DFT results

1. Ba5CaMg4 (101) surface (P4/mmm, No. 123), 12.6 Å slab: r²SCAN mean nearest-neighbor separation 3.722 Å, slab thickness d between the centres of the outermost atoms 12.12 Å, minimum nearest-neighbour distance 3.317 Å
2. TiPt4Se8Te2 (P3m1): rVV10 density of electronic states g(E) within roughly 0.4 eV on either side of the Fermi level 0.411 states/eV per atom, spin polarization near E_F 8.70 %, maximum site-projected spin moment 0.173 μ_B
3. GaSi2P (I-42d, No. 122): r²SCAN+D3(BJ) E_f -0.05 eV per atom
4. Pb2SeTe (100) surface (I4_1/amd, No. 141), 12.6 Å slab: HSE E_vac − E_CBM 3.37 eV